Relaxed structures from a DFT study of Ge on Si's site at the C core of the basal 90° Shockley partial in SiC (P63mc)

They can include metastable forms and reference structures, such as a clean host or a free molecule. Learned potentials proposed many of the starting structures, and made any amorphous part.

The defect in the dipole's cell (C448GeSi447), relaxed in r2SCAN:
896
Lattice="19.5527 -20.1928 -1.5565 17.7566 20.1928 1.5522 0 0 12.3107" pbc="T T T"
Si 8.966 -2.383 -0.177
C 8.887 -5.508 -0.063
C 17.579 -17.965 -0.014
Si 19.37 -17.342 -0.009
C 19.455 -15.449 -0.01
Si 15.939 -14.795 -0.011
Si 21.243 -14.824 -0.011
C 15.97 -12.905 -0.011
C 21.284 -12.921 -0.013
Si 14.206 -12.275 -0.012
Si 19.513 -12.288 -0.012
Si 24.853 -12.309 -0.02
C 14.205 -10.402 -0.013
C 19.521 -10.396 -0.011
C 24.866 -10.398 -0.014
Si 12.429 -9.791 -0.015
Si 17.743 -9.766 -0.011
Si 23.084 -9.755 -0.012
Si 28.433 -9.76 -0.016
C 12.412 -7.917 -0.02
C 17.722 -7.873 -0.01
C 23.077 -7.844 -0.009
C 28.442 -7.83 -0.009
Si 8.882 -7.355 -0.035
Si 14.174 -7.287 -0.01
Si 19.491 -7.241 -0.009
Si 24.858 -7.198 -0.008
Si 30.235 -7.205 -0.017
C 14.136 -5.413 -0.006
C 19.438 -5.351 -0.008
C 24.83 -5.285 -0.003
C 30.26 -5.288 -0.021
Si 10.641 -4.892 -0.014
Si 5.408 -4.813 -0.022
Si 15.879 -4.751 -0.005
Si 21.203 -4.706 -0.009
Si 32.081 -4.689 -0.011
Si 26.619 -4.618 0.031
C 10.627 -3.067 0.035
C 5.489 -2.926 -0.019
C 15.787 -2.858 0.006
C 21.088 -2.811 -0.011
C 32.163 -2.783 -0.016
Si 14.006 -2.256 0.01
Si 3.788 -2.238 0.01
Si 19.268 -2.198 -0.005
Si 24.642 -2.116 0.012
Si 30.375 -2.107 -0.028
C 13.781 -0.367 0.027
C 19.056 -0.313 -0.003
C 36.011 -0.304 -0.006
C 26.564 -2.683 0.091
C 4.053 -0.345 0.071
Si 5.93 0.243 0.122
Si 11.991 0.245 0.08
Si 27.17 0.537 0.371
Si 9.4 0.21 1.206
C 8.062 -3.028 1.367
Si 25.078 0.535 1.404
C 8.967 2.1 1.415
C 20.231 -17.98 1.533
C 22.12 -15.466 1.529
C 16.807 -15.432 1.527
Si 23.92 -14.85 1.522
Si 18.585 -14.808 1.527
C 13.326 -12.883 1.528
C 18.624 -12.913 1.527
C 23.954 -12.938 1.521
Si 16.857 -12.282 1.526
Si 22.179 -12.295 1.525
C 11.549 -10.411 1.526
C 16.861 -10.399 1.527
C 22.192 -10.394 1.527
C 27.54 -10.407 1.523
Si 9.773 -9.808 1.523
Si 15.085 -9.778 1.527
Si 20.409 -9.762 1.528
Si 25.761 -9.754 1.525
C 9.765 -7.944 1.511
C 15.065 -7.896 1.527
C 20.392 -7.862 1.529
C 25.762 -7.831 1.529
Si 11.531 -7.328 1.526
Si 16.826 -7.258 1.529
Si 22.168 -7.225 1.53
Si 27.549 -7.187 1.535
C 6.255 -5.457 1.516
C 11.511 -5.468 1.531
C 16.776 -5.373 1.533
C 22.12 -5.331 1.531
C 27.557 -5.267 1.547
Si 8.027 -4.877 1.457
Si 13.243 -4.79 1.529
Si 18.529 -4.727 1.532
Si 23.893 -4.676 1.534
Si 29.385 -4.655 1.533
C 2.887 -2.871 1.541
C 13.169 -2.897 1.541
C 18.418 -2.833 1.536
C 23.776 -2.781 1.536
C 29.454 -2.758 1.533
Si 6.366 -2.358 1.528
Si 11.396 -2.308 1.537
Si 16.617 -2.217 1.545
Si 21.94 -2.175 1.533
Si 33.117 -2.173 1.527
C 21.692 -0.293 1.53
C 33.36 -0.28 1.501
Si 19.893 0.328 1.54
Si 35.161 0.336 1.524
Si 29.926 0.395 1.524
C 19.725 2.221 1.542
Si 5.182 2.797 1.544
Si 10.752 2.764 1.518
Si 16.154 2.822 1.546
Si 21.469 2.865 1.54
Si 31.858 2.894 1.544
C 5.249 4.698 1.536
C 10.687 4.665 1.532
C 16.068 4.713 1.542
C 21.396 4.749 1.545
C 31.921 4.78 1.543
Si 7.056 5.309 1.509
Si 12.47 5.318 1.54
Si 17.838 5.355 1.542
Si 28.426 5.458 1.548
C 7.078 7.231 1.527
C 12.444 7.229 1.541
C 17.798 7.251 1.543
C 23.118 7.282 1.547
C 28.426 7.322 1.542
Si 10.655 7.856 1.538
Si 16.013 7.871 1.543
Si 21.341 7.887 1.544
Si 26.651 7.915 1.548
C 10.658 9.774 1.542
C 16.007 9.765 1.544
C 21.328 9.765 1.542
C 26.644 9.776 1.538
Si 14.229 10.403 1.544
Si 19.558 10.396 1.543
Si 24.867 10.382 1.54
C 24.865 12.249 1.535
C 14.251 12.309 1.547
C 19.571 12.287 1.544
Si 16.04 12.93 1.546
Si 21.347 12.898 1.542
C 16.095 14.824 1.549
C 21.388 14.78 1.543
Si 17.891 15.45 1.549
Si 27.661 -2.092 1.608
C 11.153 -0.417 1.594
C 1.344 -0.317 1.551
C 16.392 -0.331 1.559
Si 3.151 0.303 1.568
Si 14.57 0.285 1.583
C 3.353 2.194 1.551
C 14.382 2.178 1.55
C 30.083 2.288 1.558
C 24.91 2.386 1.551
Si 26.662 2.991 1.602
C 26.665 4.847 1.574
Si 23.147 5.404 1.551
C 18.004 17.346 1.555
Si 16.256 17.994 1.552
C 28.156 -0.239 1.737
C 6.742 -0.522 1.758
C 8.274 -0.526 2.473
Si 8.806 -2.358 2.906
Si 8.883 -7.341 3.045
C 8.878 -5.48 3.019
Si 10.618 -4.832 3.049
Si 24.683 -2.119 3.044
C 24.41 -0.237 3.001
C 30.82 -0.248 3.015
Si 22.554 0.36 3.049
Si 7.941 2.722 2.973
C 7.954 4.644 3.027
C 17.575 -17.964 3.066
Si 19.366 -17.341 3.069
C 19.452 -15.448 3.067
Si 15.95 -14.782 3.067
Si 21.241 -14.822 3.066
C 15.977 -12.898 3.067
C 21.283 -12.92 3.064
Si 14.209 -12.278 3.068
Si 19.511 -12.288 3.066
Si 24.855 -12.311 3.058
C 14.207 -10.406 3.066
C 19.521 -10.396 3.067
C 24.867 -10.399 3.064
Si 12.433 -9.797 3.064
Si 17.742 -9.768 3.067
Si 23.085 -9.756 3.066
Si 28.433 -9.759 3.064
C 12.42 -7.929 3.059
C 17.721 -7.875 3.068
C 23.077 -7.845 3.068
C 28.442 -7.83 3.074
Si 14.175 -7.285 3.063
Si 19.49 -7.242 3.069
Si 24.859 -7.199 3.068
Si 30.235 -7.205 3.076
C 14.135 -5.408 3.064
C 19.437 -5.353 3.071
C 24.833 -5.289 3.069
C 30.262 -5.288 3.084
Si 5.407 -4.819 3.065
Si 15.876 -4.747 3.071
Si 21.201 -4.708 3.07
Si 32.088 -4.696 3.074
Si 26.622 -4.62 3.076
C 5.491 -2.941 3.074
C 10.574 -2.936 3.061
C 15.773 -2.854 3.078
C 21.082 -2.816 3.071
C 32.182 -2.802 3.079
C 26.572 -2.688 3.079
Si 3.782 -2.248 3.081
Si 13.982 -2.248 3.086
Si 19.266 -2.199 3.075
Si 30.412 -2.111 3.07
C 13.699 -0.366 3.14
C 3.971 -0.349 3.11
C 19.046 -0.315 3.073
C 36 -0.302 3.075
Si 5.764 0.241 3.146
Si 0.503 0.321 3.093
Si 17.247 0.312 3.086
Si 32.563 0.361 3.052
C 6.068 2.132 3.068
C 11.662 2.123 3.088
C 17.07 2.205 3.082
C 22.354 2.247 3.081
C 32.71 2.255 3.076
C 27.527 2.377 3.149
Si 2.487 2.831 3.092
Si 13.453 2.784 3.09
Si 18.825 2.844 3.079
Si 24.07 2.929 3.101
Si 34.485 2.871 3.076
Si 29.277 2.999 3.093
C 13.377 4.682 3.08
C 18.741 4.731 3.081
C 24.03 4.801 3.101
C 29.3 4.851 3.083
Si 9.758 5.282 3.066
Si 15.157 5.336 3.082
Si 20.5 5.374 3.082
Si 25.782 5.445 3.107
Si 31.07 5.436 3.082
C 9.758 7.21 3.075
C 15.122 7.24 3.082
C 20.463 7.262 3.082
C 25.769 7.311 3.091
Si 7.978 7.865 3.07
Si 13.333 7.862 3.082
Si 18.683 7.878 3.082
Si 23.993 7.903 3.086
Si 29.31 7.918 3.082
C 13.332 9.768 3.083
C 18.672 9.765 3.082
C 23.983 9.769 3.08
Si 11.553 10.42 3.081
Si 16.898 10.4 3.082
Si 22.211 10.39 3.081
C 11.568 12.344 3.085
C 16.918 12.298 3.084
C 22.216 12.27 3.08
Si 18.699 12.918 3.084
Si 23.99 12.867 3.073
Si 13.366 12.952 3.084
C 18.753 14.808 3.086
C 13.411 14.852 3.085
Si 20.538 15.427 3.084
Si 15.222 15.467 3.087
C 15.328 17.366 3.088
Si 18.91 17.979 3.094
Si 11.82 0.222 3.189
Si 27.875 0.564 3.443
Si 8.337 0.214 4.294
C 8.054 -3.007 4.495
Si 29.97 0.54 4.473
C 8.795 2.082 4.503
C 20.23 -17.978 4.607
Si 22.037 -17.359 4.61
C 22.119 -15.464 4.603
C 16.805 -15.435 4.606
Si 18.584 -14.81 4.607
Si 23.919 -14.849 4.597
C 13.323 -12.89 4.607
C 18.623 -12.913 4.606
C 23.954 -12.938 4.597
Si 16.857 -12.282 4.607
Si 22.179 -12.295 4.602
C 11.55 -10.412 4.603
C 16.861 -10.398 4.606
C 22.192 -10.394 4.604
C 27.539 -10.409 4.6
Si 9.773 -9.809 4.598
Si 15.085 -9.776 4.604
Si 20.41 -9.761 4.605
Si 25.761 -9.753 4.603
C 9.766 -7.946 4.583
C 15.064 -7.892 4.604
C 20.394 -7.86 4.607
C 25.761 -7.829 4.608
Si 11.529 -7.325 4.588
Si 16.825 -7.257 4.606
Si 22.171 -7.223 4.607
Si 27.544 -7.178 4.613
C 6.256 -5.463 4.597
C 11.509 -5.46 4.581
C 16.773 -5.372 4.609
C 22.127 -5.325 4.608
C 27.535 -5.243 4.626
Si 8.02 -4.869 4.555
Si 13.249 -4.799 4.603
Si 18.528 -4.727 4.61
Si 23.904 -4.668 4.607
Si 29.339 -4.604 4.609
C 2.888 -2.865 4.621
C 13.183 -2.918 4.613
C 18.413 -2.834 4.613
C 23.811 -2.766 4.599
C 29.337 -2.63 4.606
Si 11.415 -2.363 4.624
Si 6.373 -2.299 4.608
Si 16.613 -2.217 4.617
Si 21.952 -2.172 4.603
Si 33.128 -2.174 4.609
C 1.358 -0.317 4.641
C 16.405 -0.331 4.624
C 21.693 -0.293 4.58
C 33.361 -0.282 4.607
Si 14.595 0.287 4.641
Si 19.892 0.328 4.602
Si 35.159 0.337 4.617
Si 25.119 0.387 4.6
C 3.367 2.189 4.635
C 14.398 2.181 4.623
C 19.72 2.22 4.617
C 24.958 2.285 4.633
C 30.141 2.391 4.622
Si 10.682 2.686 4.6
Si 5.201 2.783 4.628
Si 16.161 2.825 4.621
Si 21.462 2.865 4.617
Si 31.892 2.937 4.618
C 10.654 4.621 4.611
C 5.256 4.688 4.615
C 16.072 4.715 4.62
C 21.393 4.751 4.621
C 26.662 4.833 4.649
C 31.941 4.809 4.619
Si 7.063 5.296 4.588
Si 12.452 5.297 4.616
Si 17.84 5.357 4.62
Si 23.14 5.416 4.627
Si 28.426 5.447 4.631
C 7.08 7.223 4.604
C 12.435 7.217 4.618
C 17.799 7.252 4.62
C 23.114 7.29 4.624
C 28.426 7.315 4.623
Si 10.652 7.856 4.615
Si 16.014 7.871 4.62
Si 21.339 7.89 4.622
Si 26.651 7.914 4.626
C 10.658 9.774 4.619
C 16.007 9.766 4.621
C 21.327 9.767 4.62
C 26.643 9.774 4.616
Si 14.23 10.405 4.621
Si 19.557 10.396 4.621
Si 24.868 10.384 4.617
C 14.251 12.312 4.623
C 19.57 12.286 4.622
C 24.867 12.254 4.612
Si 16.04 12.931 4.623
Si 21.346 12.897 4.62
C 16.095 14.825 4.625
C 21.387 14.778 4.621
Si 17.891 15.451 4.626
C 18.002 17.349 4.632
Si 16.252 17.995 4.629
Si 27.38 -2.064 4.674
C 6.592 -0.403 4.688
Si 3.178 0.298 4.667
Si 26.668 2.973 4.676
C 11.024 -0.533 4.837
C 26.894 -0.232 4.799
C 9.482 -0.555 5.513
Si 8.972 -2.387 5.967
C 17.579 -17.965 6.142
Si 19.37 -17.342 6.146
C 19.455 -15.449 6.145
Si 15.939 -14.795 6.144
Si 21.243 -14.824 6.144
C 15.971 -12.905 6.144
C 21.284 -12.921 6.142
Si 14.206 -12.276 6.143
Si 19.513 -12.288 6.144
Si 24.853 -12.309 6.136
C 14.205 -10.403 6.142
C 19.522 -10.396 6.144
C 24.866 -10.398 6.141
Si 12.43 -9.792 6.141
Si 17.743 -9.766 6.144
Si 23.084 -9.755 6.143
Si 28.433 -9.76 6.14
C 12.413 -7.919 6.135
C 17.722 -7.874 6.144
C 23.077 -7.845 6.146
C 28.442 -7.83 6.147
Si 8.883 -7.354 6.12
Si 14.172 -7.284 6.142
Si 19.491 -7.241 6.146
Si 24.859 -7.198 6.147
Si 30.235 -7.205 6.139
C 8.889 -5.505 6.091
C 14.132 -5.407 6.145
C 19.438 -5.351 6.147
C 30.261 -5.288 6.135
Si 10.645 -4.889 6.133
Si 5.407 -4.813 6.133
Si 15.876 -4.749 6.148
Si 21.203 -4.706 6.146
Si 32.081 -4.689 6.144
C 10.652 -3.058 6.137
C 5.485 -2.927 6.134
C 21.088 -2.811 6.144
C 32.163 -2.783 6.139
Si 19.269 -2.198 6.149
Si 30.375 -2.107 6.127
C 24.233 -0.261 6.104
C 36.011 -0.304 6.15
C 30.642 -0.216 6.079
Si 22.489 0.351 6.129
Si 32.497 0.371 6.125
C 11.689 2.123 6.142
Si 7.952 2.724 6.091
C 7.957 4.646 6.126
Si 9.759 5.285 6.144
Si 7.978 7.864 6.146
C 24.83 -5.286 6.152
Si 26.619 -4.618 6.186
C 15.776 -2.858 6.155
C 26.564 -2.683 6.247
Si 13.99 -2.255 6.158
Si 3.786 -2.238 6.165
Si 24.643 -2.116 6.167
C 13.784 -0.366 6.183
C 4.053 -0.345 6.226
C 19.056 -0.312 6.152
Si 11.99 0.231 6.227
Si 0.498 0.323 6.167
Si 17.241 0.311 6.166
C 6.098 2.141 6.183
C 17.068 2.204 6.163
C 22.345 2.246 6.152
C 32.698 2.257 6.155
C 27.514 2.354 6.227
Si 13.465 2.796 6.153
Si 18.825 2.841 6.159
Si 24.065 2.934 6.155
Si 29.268 2.947 6.176
Si 34.481 2.868 6.158
C 13.382 4.689 6.156
C 18.741 4.729 6.159
C 24.027 4.803 6.159
C 29.293 4.82 6.169
Si 15.16 5.339 6.157
Si 20.5 5.373 6.161
Si 25.782 5.442 6.181
Si 31.063 5.425 6.16
C 9.759 7.212 6.152
C 15.124 7.241 6.158
C 20.463 7.262 6.161
C 25.769 7.309 6.167
Si 13.334 7.861 6.156
Si 18.683 7.878 6.16
Si 23.993 7.903 6.163
Si 29.31 7.919 6.159
C 13.334 9.766 6.158
C 18.672 9.765 6.16
C 23.983 9.769 6.157
Si 11.555 10.416 6.159
Si 16.898 10.399 6.16
Si 22.211 10.39 6.158
C 11.574 12.333 6.163
C 16.918 12.298 6.162
C 22.217 12.269 6.158
Si 13.369 12.949 6.164
Si 18.699 12.919 6.161
Si 23.991 12.865 6.152
C 13.417 14.848 6.167
C 18.752 14.809 6.164
Si 20.538 15.43 6.163
Si 15.225 15.466 6.166
C 15.334 17.364 6.169
Si 18.911 17.98 6.174
Si 5.93 0.244 6.277
Si 27.169 0.537 6.526
Si 9.403 0.205 7.356
C 8.061 -3.03 7.51
Si 8.026 -4.879 7.61
Si 25.078 0.535 7.559
C 8.967 2.097 7.568
C 20.231 -17.98 7.688
C 22.12 -15.466 7.684
C 16.806 -15.432 7.682
Si 23.92 -14.85 7.677
Si 18.585 -14.808 7.682
C 13.326 -12.883 7.683
C 18.624 -12.913 7.682
C 23.954 -12.938 7.677
Si 16.857 -12.282 7.682
Si 22.179 -12.295 7.681
C 11.549 -10.411 7.681
C 16.861 -10.399 7.682
C 22.192 -10.394 7.682
C 27.54 -10.407 7.678
Si 9.773 -9.809 7.678
Si 15.085 -9.778 7.681
Si 20.409 -9.762 7.683
Si 25.761 -9.754 7.68
C 9.765 -7.944 7.666
C 15.065 -7.896 7.679
C 20.392 -7.862 7.685
C 25.762 -7.831 7.685
Si 11.531 -7.329 7.678
Si 16.826 -7.258 7.683
Si 22.168 -7.225 7.685
Si 27.549 -7.187 7.69
C 6.254 -5.458 7.67
C 11.511 -5.47 7.679
C 16.776 -5.373 7.685
C 22.12 -5.331 7.687
C 27.557 -5.267 7.702
Si 13.243 -4.79 7.684
Si 18.529 -4.727 7.686
Si 23.893 -4.676 7.689
Si 29.385 -4.655 7.688
C 2.887 -2.871 7.697
C 13.169 -2.898 7.697
C 18.418 -2.833 7.687
C 23.776 -2.781 7.691
C 29.455 -2.758 7.689
Si 6.366 -2.358 7.678
Si 11.396 -2.311 7.664
Si 16.617 -2.217 7.693
Si 21.94 -2.175 7.688
Si 33.117 -2.173 7.683
C 11.153 -0.42 7.748
C 1.343 -0.317 7.706
C 16.391 -0.331 7.713
C 21.692 -0.293 7.686
C 33.36 -0.28 7.656
Si 3.15 0.303 7.722
Si 14.568 0.285 7.74
Si 19.893 0.328 7.695
Si 35.161 0.336 7.679
Si 29.926 0.395 7.68
C 3.353 2.194 7.706
C 14.382 2.178 7.706
C 19.724 2.221 7.697
C 30.083 2.288 7.714
C 24.91 2.386 7.707
Si 5.181 2.797 7.699
Si 10.752 2.762 7.669
Si 16.154 2.822 7.701
Si 21.469 2.865 7.695
Si 31.858 2.894 7.699
C 5.249 4.698 7.691
C 10.687 4.663 7.685
C 16.067 4.713 7.698
C 21.396 4.749 7.7
C 26.665 4.846 7.729
C 31.921 4.78 7.698
Si 7.056 5.309 7.664
Si 12.469 5.318 7.694
Si 17.838 5.355 7.698
Si 23.147 5.404 7.706
Si 28.426 5.458 7.703
C 7.078 7.231 7.682
C 12.444 7.228 7.696
C 17.798 7.251 7.698
C 23.118 7.282 7.702
C 28.426 7.322 7.698
Si 10.655 7.856 7.693
Si 16.013 7.871 7.698
Si 21.341 7.887 7.699
Si 26.651 7.915 7.703
C 10.658 9.774 7.697
C 16.007 9.765 7.699
C 21.328 9.765 7.697
C 26.644 9.776 7.693
Si 14.229 10.403 7.699
Si 19.558 10.396 7.698
Si 24.867 10.382 7.695
C 24.866 12.25 7.69
C 14.251 12.309 7.702
C 19.571 12.287 7.699
Si 16.04 12.93 7.702
Si 21.346 12.898 7.697
C 16.095 14.824 7.704
C 21.388 14.78 7.698
Si 17.891 15.45 7.704
C 18.004 17.346 7.711
Si 16.255 17.995 7.707
Si 27.661 -2.092 7.763
Si 26.662 2.991 7.758
C 6.741 -0.522 7.912
C 28.156 -0.239 7.893
C 8.273 -0.527 8.625
Si 8.796 -2.36 9.05
Si 7.941 2.721 9.127
C 17.575 -17.964 9.221
Si 19.366 -17.341 9.225
C 19.452 -15.448 9.222
Si 15.95 -14.782 9.222
Si 21.241 -14.822 9.221
C 15.977 -12.897 9.222
C 21.282 -12.92 9.22
Si 14.209 -12.278 9.223
Si 19.511 -12.288 9.221
Si 24.855 -12.311 9.213
C 14.207 -10.405 9.221
C 19.521 -10.396 9.222
C 24.867 -10.399 9.219
Si 12.432 -9.795 9.22
Si 17.742 -9.768 9.222
Si 23.085 -9.756 9.221
Si 28.433 -9.759 9.22
C 12.419 -7.927 9.214
C 17.721 -7.875 9.223
C 23.077 -7.845 9.223
C 28.442 -7.83 9.229
Si 8.88 -7.344 9.2
Si 14.176 -7.288 9.216
Si 19.49 -7.242 9.224
Si 24.859 -7.199 9.224
Si 30.235 -7.205 9.231
C 8.874 -5.485 9.173
C 14.139 -5.414 9.215
C 19.436 -5.353 9.226
C 24.832 -5.289 9.225
C 30.262 -5.288 9.24
Si 5.408 -4.819 9.22
Si 10.613 -4.841 9.194
Si 15.878 -4.749 9.223
Si 21.201 -4.708 9.225
Si 32.088 -4.696 9.23
Si 26.622 -4.62 9.231
C 10.547 -2.959 9.156
C 5.495 -2.941 9.228
C 15.784 -2.854 9.227
C 21.082 -2.816 9.226
C 32.182 -2.802 9.234
C 26.572 -2.688 9.234
Si 3.784 -2.248 9.236
Si 13.998 -2.249 9.234
Si 19.266 -2.199 9.229
Si 24.683 -2.119 9.2
Si 30.412 -2.111 9.226
C 19.046 -0.315 9.228
C 36 -0.302 9.23
C 24.41 -0.237 9.156
C 30.82 -0.248 9.17
Si 0.503 0.321 9.249
Si 17.246 0.311 9.241
Si 22.554 0.36 9.204
Si 32.563 0.361 9.207
C 6.068 2.132 9.222
C 11.663 2.13 9.239
C 17.07 2.204 9.237
C 22.354 2.247 9.236
C 32.71 2.255 9.232
Si 2.487 2.831 9.248
Si 13.454 2.787 9.244
Si 18.825 2.843 9.234
Si 34.485 2.871 9.232
Si 29.277 2.999 9.248
C 7.954 4.644 9.181
C 13.378 4.684 9.236
C 18.741 4.73 9.236
C 29.3 4.851 9.238
Si 9.758 5.282 9.22
Si 15.158 5.337 9.238
Si 20.5 5.374 9.238
Si 31.07 5.436 9.237
C 9.758 7.21 9.23
C 15.122 7.24 9.237
C 20.463 7.262 9.238
C 25.769 7.311 9.246
Si 7.978 7.864 9.225
Si 13.333 7.862 9.237
Si 18.683 7.878 9.237
Si 23.993 7.903 9.241
Si 29.31 7.918 9.237
C 13.332 9.768 9.238
C 18.672 9.765 9.237
C 23.983 9.769 9.235
Si 11.553 10.42 9.237
Si 16.898 10.4 9.238
Si 22.211 10.39 9.236
C 11.568 12.344 9.24
C 16.918 12.298 9.24
C 22.216 12.27 9.235
Si 18.699 12.918 9.239
Si 23.989 12.867 9.228
Si 13.366 12.952 9.239
C 18.753 14.808 9.242
C 13.411 14.852 9.241
Si 20.538 15.427 9.239
Si 15.222 15.467 9.242
C 15.328 17.366 9.244
Si 18.91 17.979 9.25
C 13.694 -0.366 9.298
C 3.97 -0.35 9.265
Si 5.762 0.241 9.3
Si 11.812 0.235 9.341
C 27.526 2.377 9.304
Si 24.07 2.929 9.257
C 24.03 4.801 9.256
Si 25.782 5.445 9.262
Si 27.875 0.564 9.599
Si 8.332 0.217 10.448
Si 29.97 0.54 10.628
C 9.766 -7.945 10.739
Si 11.529 -7.319 10.744
C 11.509 -5.45 10.736
Si 8.021 -4.869 10.711
C 8.06 -3.005 10.651
C 21.693 -0.293 10.735
C 8.795 2.085 10.658
Si 7.063 5.296 10.743
C 20.23 -17.978 10.762
Si 22.037 -17.359 10.766
C 22.119 -15.464 10.759
C 16.804 -15.434 10.761
Si 18.584 -14.81 10.762
Si 23.919 -14.849 10.752
C 13.323 -12.89 10.762
C 18.623 -12.913 10.761
C 23.954 -12.938 10.752
Si 16.857 -12.282 10.762
Si 22.179 -12.295 10.758
C 11.55 -10.411 10.758
C 16.861 -10.398 10.762
C 22.191 -10.394 10.76
C 27.539 -10.409 10.755
Si 9.774 -9.809 10.753
Si 15.085 -9.776 10.76
Si 20.41 -9.761 10.761
Si 25.761 -9.753 10.758
C 15.064 -7.893 10.759
C 20.394 -7.86 10.762
C 25.761 -7.829 10.763
Si 16.825 -7.257 10.761
Si 22.171 -7.223 10.762
Si 27.544 -7.178 10.768
C 6.257 -5.462 10.752
C 16.774 -5.372 10.764
C 22.126 -5.325 10.764
C 27.535 -5.243 10.781
Si 13.263 -4.812 10.758
Si 18.528 -4.727 10.765
Si 23.904 -4.668 10.762
Si 29.339 -4.604 10.765
C 2.89 -2.866 10.776
C 13.254 -2.942 10.769
C 18.415 -2.834 10.768
C 23.81 -2.766 10.754
C 29.337 -2.63 10.761
Ge 11.431 -2.351 10.768
Si 6.376 -2.299 10.764
Si 16.616 -2.219 10.772
Si 21.951 -2.173 10.758
Si 33.128 -2.174 10.764
Si 27.38 -2.064 10.829
C 6.588 -0.402 10.842
C 1.359 -0.317 10.796
C 16.404 -0.332 10.779
C 33.361 -0.282 10.762
Si 3.178 0.298 10.822
Si 14.593 0.287 10.796
Si 19.892 0.328 10.757
Si 35.159 0.337 10.773
Si 25.119 0.387 10.755
C 3.367 2.189 10.79
C 14.397 2.182 10.779
C 19.72 2.22 10.772
C 24.958 2.285 10.788
C 30.141 2.391 10.777
Si 10.683 2.688 10.755
Si 5.202 2.782 10.783
Si 16.161 2.825 10.776
Si 21.462 2.865 10.773
Si 31.892 2.937 10.773
Si 26.668 2.973 10.831
C 10.655 4.623 10.766
C 5.256 4.688 10.771
C 16.072 4.715 10.775
C 21.393 4.751 10.776
C 26.662 4.833 10.805
C 31.941 4.809 10.774
Si 12.453 5.298 10.772
Si 17.84 5.357 10.775
Si 23.14 5.416 10.782
Si 28.426 5.447 10.787
C 7.08 7.223 10.76
C 12.436 7.218 10.773
C 17.799 7.252 10.776
C 23.114 7.29 10.779
C 28.426 7.315 10.778
Si 10.652 7.856 10.77
Si 16.014 7.872 10.775
Si 21.339 7.89 10.777
Si 26.651 7.914 10.782
C 10.658 9.774 10.774
C 16.007 9.766 10.776
C 21.327 9.767 10.775
C 26.644 9.774 10.771
Si 14.23 10.405 10.776
Si 19.557 10.397 10.776
Si 24.868 10.383 10.772
C 14.251 12.312 10.778
C 19.57 12.286 10.777
C 24.865 12.253 10.767
Si 16.04 12.931 10.778
Si 21.346 12.898 10.775
C 16.095 14.825 10.781
C 21.388 14.779 10.776
Si 17.891 15.451 10.781
C 18.003 17.349 10.787
Si 16.252 17.995 10.785
C 10.997 -0.465 10.997
C 26.894 -0.232 10.954
C 9.473 -0.539 11.675
C 30.642 -0.216 12.235
Si 7.952 2.725 12.247
C 24.233 -0.261 12.259
Si 0.499 0.323 12.323
Si 17.241 0.311 12.321
Si 22.489 0.35 12.285
Si 32.497 0.371 12.28
C 6.098 2.141 12.339
C 11.691 2.134 12.303
C 17.067 2.204 12.318
C 22.345 2.246 12.307
C 32.698 2.257 12.311
Si 13.467 2.8 12.31
Si 18.825 2.841 12.314
Si 24.065 2.934 12.31
Si 29.268 2.947 12.331
Si 34.481 2.868 12.313
C 7.958 4.647 12.281
C 13.383 4.692 12.311
C 18.741 4.729 12.315
C 24.027 4.803 12.314
C 29.293 4.82 12.324
Si 9.759 5.285 12.3
Si 15.161 5.341 12.312
Si 20.5 5.372 12.316
Si 25.782 5.442 12.336
Si 31.063 5.425 12.315
C 9.759 7.213 12.307
C 15.124 7.242 12.313
C 20.463 7.262 12.316
C 25.769 7.309 12.322
Si 7.978 7.864 12.302
Si 13.334 7.861 12.311
Si 18.683 7.878 12.315
Si 23.993 7.902 12.318
Si 29.31 7.919 12.315
C 13.334 9.766 12.313
C 18.672 9.765 12.315
C 23.983 9.769 12.312
Si 11.555 10.416 12.314
Si 16.898 10.4 12.316
Si 22.211 10.39 12.314
C 11.574 12.333 12.318
C 16.918 12.298 12.317
C 22.216 12.269 12.313
Si 13.369 12.949 12.319
Si 18.699 12.919 12.317
Si 23.991 12.865 12.308
C 13.417 14.848 12.323
C 18.753 14.809 12.319
Si 20.538 15.43 12.318
Si 15.225 15.466 12.321
C 15.334 17.364 12.324
Si 18.912 17.98 12.33
C 27.514 2.354 12.383
